DFT results

| formula | space group | case | method | nitrogen–silicon bond distance in the defect center [angstrom] |
|---|---|---|---|---|
| α-alumina | R-3c | nitrogen-silicon pair (N_O–Si_Al), q = -2, point group C1 | PBEsol at r²SCAN's lattice | 1.697 |